- H elimination from adsorbed Ru(dmbd)(CO)₃, Ru(dmbd)(CO)₃* → Ru(CH₃C(CH₂)C(CH₂)CH₂)(CO)₃* + H*, on Ru(101̄5) at a NH precoverage of 5.9 nm⁻², 1.69 nm² cell, dmbd: 2,3-dimethylbutadiene: optB88-vdW//rev-vdW-DF2 (remark: the same calculation in rev-vdW-DF2 missed its lab check on clean surfaces' barriers; the barrier may be far too high, as the path may not begin at the reactant's lowest pose; the layer rearranges into a higher form than its reference, and a lower one may exist; the search may have missed a lower arrangement of the layer; further bonds break past the saddle) transition-state energy referenced to the vapor-phase reactant -2.57 eV
- reaction Rh(C2H4)2(acac)* → Rh(C2H4)2* + acac* on Rh(111) precovered with 1.3 acac per nm², 1.57 nm² cell, acac: acetylacetonate: RPBE//rev-vdW-DF2 (remark: any barrier to entering the layer is left out) transition-state energy referenced to the vapor-phase reactant 1.60 eV
- CH₃CH₂I(ads) → CH₃CHI(ads) + H(ads) on Me-amd-precovered (2.5 nm⁻²) Ir(111), 1.61 nm² cell, Me-amd: N,N'-dimethylacetamidinate: RPBE//rev-vdW-DF2 (remark: any barrier to entering the layer is left out) transition-state energy referenced to the vapor-phase reactant 2.21 eV